{"formula": "ε-FeSi", "sg": "P2₁3", "xc": "r2SCAN+D4", "cell volume per atom [A^3/atom]": 10.6}